First-principles data

Cu2Cr5Se8 in R-3m (element: Cu) was studied in r2SCAN+rVV10, where its mean binding energy of the Cu equals 0.41 eV per atom, its swelling with the Cu, against the emptied crystal equals 9.1 %, its energy above rivals with all the Cu removed equals 67 meV per atom, its mean binding energy of Cu equals 0.41 eV and its energy above rivals once emptied of Cu equals 67 meV per atom.

Within r²SCAN, copper chromium diselenide (CuCrSe$_2$) in R3m, No. 160 (element: Cu) is found to have a mean binding energy of the Cu of 0.45 eV per atom, a swelling with the Cu, against the emptied crystal of 18.1 %, an energy above rivals with all the Cu removed of 67 meV per atom, a mean binding energy of Cu of 0.45 eV and an energy above rivals once emptied of Cu of 67 meV per atom.